DFT results

The (001) surface of Sb8Se3S9 (P-1) was studied in band alignment (HSE06, as a correction to r2SCAN+rVV10), where its margin for making hydrogen at pH 7 by HSE06 equals 0.13 eV, its margin for making oxygen at pH 7 by HSE06 equals 0.26 eV and its limiting margin for splitting neutral water by HSE06 at the most stable face equals 0.13 eV.